Simulation summary

We ran HSE06 on r²SCAN geometries on an O atom (bonded to 2 In and 1 Zn at 1.98 to 2.14 Å) in amorphous InGaZnO4 (defect-free, quenched sample 1) (remark: such values missed their lab check; a learned potential made the glass) and found that its ¹⁷O quadrupolar coupling constant C_Q is 3.87 MHz.